With r²SCAN, we obtain for orthorhombic Sc₅Ni₆Al (No. 71) a density of states at the Fermi level of 0.60 per eV per atom.